{"formula": "Au2PdCa8", "sg": "C2/m, monoclinic", "xc": "r²SCAN", "Au quadrupolar coupling magnitude [MHz]": 40.5, "position of the highest-frequency peak in the gold NQR spectrum [MHz]": 20.4}
{"formula": "Cd0.357Mg0.643SiAs2", "sg": "I-42d, tetragonal", "case": "random solid solution", "xc": "HSE", "computed bowing parameter b of the energy gap [eV]": 0.05}
{"formula": "TiPd6Au", "sg": "P4/mmm", "xc": "r²SCAN", "Au quadrupolar coupling magnitude [MHz]": 38.4, "position of the highest-frequency peak in the gold NQR spectrum [MHz]": 19.2}
{"formula": "CoLiRb2H6", "sg": "P-3m1, trigonal", "case": "at a temperature of 300 K", "xc": "r²SCAN", "anharmonic linewidth/frequency (heat-capacity-weighted, %)": 2.9}
{"formula": "V2OF5", "sg": "P1", "xc": "r2SCAN+U", "vibrational entropy S_vib at T = 50 K [J/(mol K)]": 8.0}
{"formula": "ordered Na0.5Li1.5US3", "sg": "C2/m, monoclinic", "xc": "r²SCAN", "saturation magnetisation μ_0M_s [T]": 0.19}
{"formula": "rhombohedral AlLaO3", "sg": "R-3c, rhombohedral", "case": "F_O-N_O associate", "xc": "r²SCAN", "remark": "the host may rearrange around F_O–N_O(+2)", "trap level Et − Ev (2+/+) [eV]": 0.34}
{"formula": "PrOBr", "sg": "P4/nmm", "case": "N on O's site, in the growth that favours it most", "xc": "r2SCAN+rVV10 with HSE06 band edges", "defect formation enthalpy with the Fermi energy at midgap [eV]": 0.87}
{"formula": "Nb (110)/NaTaO3 (010) (orthorhombic perovskite type) interface", "xc": "r2SCAN+rVV10", "interfacial spacing d [Å]": 2.39}
{"formula": "Zn6Au2Y", "sg": "P4/mmm, tetragonal", "xc": "r²SCAN", "electric field gradient (EFG) Vzz at gold nuclei [×10²¹ V/m²]": -16.4, "EFG asymmetry parameter η at the Au site": 0.00, "Au quadrupolar coupling magnitude [MHz]": 216, "position of the highest-frequency peak in the gold NQR spectrum [MHz]": 108}
{"formula": "rhombohedral GeSb2Te4 (0001) on top of orthorhombic GeSe (001)", "xc": "r2SCAN+rVV10 with HSE06 band edges", "remark": "this method missed its lab check", "valence band lineup (GeSb2Te4 measured from GeSe) [eV]": 0.11, "conduction band lineup (GeSb2Te4 measured from GeSe) [eV]": -1.09}
{"formula": "PdMnSc2", "sg": "P4/mmm, tetragonal", "xc": "r2SCAN + spin-orbit coupling", "magnetocrystalline anisotropy K [MJ/m³]": -0.22, "E_MAE [meV per magnetic atom]": -0.10}
{"formula": "Al2FeLa6", "sg": "P-62m, hexagonal", "xc": "r2SCAN + spin-orbit coupling", "orbital moment μL of Fe with magnetisation parallel to [120] [μB]": 0.041, "Fe orbital moment for magnetization along the a axis [μB]": 0.039}
{"formula": "Al3Au3Mn2", "sg": "P63/mcm, hexagonal", "case": "Au-197 Mossbauer data", "xc": "r²SCAN", "QS(Au) [mm/s]": 2.40, "electric field gradient (EFG) Vzz at gold nuclei [×10²¹ V/m²]": 21.6, "EFG asymmetry parameter η at the Au site": 0.55}
{"formula": "Ni62Nb38 metallic glass (at.%)", "xc": "r²SCAN", "remark": "a learned potential made the glass; the density missed its lab check", "mean coordination by solid-angle shells": 12.210, "mean bond length by solid-angle shells [Å]": 2.668}
{"formula": "ZnCoFeTi", "sg": "P-4m2, tetragonal", "xc": "r2SCAN + spin-orbit coupling", "magnetocrystalline anisotropy K [MJ/m³]": -0.28, "E_MAE [meV per magnetic atom]": -0.045}